Computed values

Compound  Symmetry  Case  Method  Remark  γ<sub>surf</sub> [J m-2]
Ti<sub>8</sub>ZnSb<sub>2</sub>  C2/m  (110)-oriented surface, 7.8 Å thick layer  HSE12  doubtful: it includes the strain energy of another functional's geometry  1.9
Au5Cu  Amm2  (010) surface, 4.3 Å film  HSE06  doubtful: it includes the strain energy of another functional's geometry  1.0
LaCuO3  P21/c  (001) surface, 12.5 Å film  HSE06  -  0.8
SrMg<sub>4</sub>  I4/m  (110)-oriented surface, 20.3 Å thick layer  r²SCAN+SOC  doubtful: it includes the strain energy of another functional's geometry  0.7
Cd<sub>3</sub>S<sub>2</sub>Te  P3m1  (11-20)-oriented surface, 6.4 Å thick layer  vdW-DF-cx  doubtful: it includes the strain energy of another functional's geometry  0.5
Na<sub>2</sub>ZnSiSe<sub>4</sub>  I-4  (100)-oriented surface, 16.6 Å thick layer  PET-MAD-S 1.6 (machine-learned potential)  -  0.3
MnP-type PdSi  -  (110)-oriented surface, 7.3 Å thick layer  r²SCAN+SOC  doubtful: it includes the strain energy of another functional's geometry  1.4
Pb4SSeTe2  Cm  (010) surface, 11.0 Å film  vdW-DF3-opt1  doubtful: it includes the strain energy of another functional's geometry  0.5
Cu<sub>2</sub>GeO<sub>3</sub>  Cc  (010)-oriented surface, 10.6 Å thick layer  PBEsol  -  0.6
PdNi<sub>3</sub>  R-3m  (11-20)-oriented surface, 6.4 Å thick layer  MEAM (force field)  -  1.8
CuMnBiSe<sub>3</sub>  P2<sub>1</sub>/m  (010)-oriented surface, 7.9 Å thick layer  LDA  not the ground state; doubtful: it includes the strain energy of another functional's geometry  0.5
Nb5Cr4Fe  P4/mmm  (110) surface, 8.6 Å film  PET-OMat-S (machine-learned potential)  -  2.4
Sc6Zr2O  C2/m  (100) surface, 11.6 Å film  SevenNet-0 (machine-learned potential)  -  1.1
Li2Ba2ThS5  C2/m  (010) surface, 8.4 Å film  PBEsol  -  0.8
Mg<sub>2</sub>PdGa<sub>3</sub>  P6<sub>3</sub>/mmc  (10-10)-oriented surface, 13.6 Å thick layer  r2SCAN  -  0.7
Mg<sub>6</sub>Si<sub>2</sub>N  Fm-3m  (111)-oriented surface, 14.6 Å thick layer  r²SCAN+rVV10  doubtful: it includes the strain energy of another functional's geometry  0.9